dissociation of an adsorbed C6 chain into 2 adsorbed CCC fragments on the Ru(0001) surface, chain-C6: a chain of bare carbon atoms by r2SCAN+rVV10//rev-vdW-DF2 (remark: the same calculation in rev-vdW-DF2 missed its lab check) => activation barrier from the adsorbed reactant 1.33 eV